GdYb4O5 [I4/mmm]
functional: r2SCAN
E_f: -3.13 eV atom⁻¹